Computed values

| Compound | Symmetry | Case | Theory | Remark | Result |
|---|---|---|---|---|---|
| HfTa2Nb3N6 | No. 187 | Zr-for-Ta substitution, 1 in every 8 substituted | DFT-r2SCAN | - | a-axis lattice constant 2.996 angstrom; unit-cell parameter c 16.71 angstrom; ⟨dNN⟩ (dopant site, 6-fold coordination) 2.251 angstrom; ΔV_atom/V_atom 0.491 % |
| Cs2ZrBr5I | No. 107 | - | DFT-r2SCAN | - | a-axis lattice constant 7.906 angstrom; unit-cell parameter c 11.15 angstrom |
| Sr2Pd4GeAs3 | No. 21 | Ba-for-Sr substitution, 1 in every 6 substituted | DFT-r2SCAN | - | a-axis lattice constant 6.262 angstrom; b-axis lattice constant 6.271 angstrom; unit-cell parameter c 10.22 angstrom; ⟨dNN⟩ (dopant site, 16-fold coordination) 3.409 angstrom; ΔV_atom/V_atom 1.015 % |
| Gd2Si2O7 | P21/c | - | DFT-PBEsol | - | a-axis lattice constant 4.715 angstrom; b-axis lattice constant 10.98 angstrom; unit-cell parameter c 5.642 angstrom |
| La3Ag3Zn8 | No. 12 | Ba-for-La substitution (site 1 of 2), 1 in every 6 substituted | DFT-PBEsol | - | a-axis lattice constant 10.03 angstrom; b-axis lattice constant 13.50 angstrom; unit-cell parameter c 4.510 angstrom; ⟨dNN⟩ (dopant site, 16-fold coordination) 3.404 angstrom; ΔV_atom/V_atom 1.485 % |
| ordered TaW1.5Mo1.5 | No. 25 | - | DFT-r2SCAN | - | a-axis lattice constant 3.190 angstrom; b-axis lattice constant 4.507 angstrom; unit-cell parameter c 9.036 angstrom |
| V3S4 | No. 176 | Mn-for-vanadium substitution, 1 in every 12 substituted | DFT-r2SCAN | doubtful: the cells may be in different spin or electronic states, so their differences needn't come from the stated change | a-axis lattice constant 9.180 angstrom; unit-cell parameter c 3.536 angstrom; ⟨dNN⟩ (dopant site, 8-fold coordination) 2.655 angstrom; ΔV_atom/V_atom 12.47 % |
| Cs2GeSe4 | No. 12 | - | DFT-r2SCAN | - | a-axis lattice constant 15.49 angstrom; b-axis lattice constant 7.744 angstrom; unit-cell parameter c 10.26 angstrom |